DFT-PBEsol run on Na5NCl2 (No. 166) finished: Voigt–Reuss–Hill shear modulus = 14.35 GPa, VRH-averaged elastic modulus E = 35.99 GPa, elastic constant C11 = 46.04 GPa, elastic constant C12 = 17.08 GPa, elastic constant C13 = 14.83 GPa, elastic constant C33 = 35.87 GPa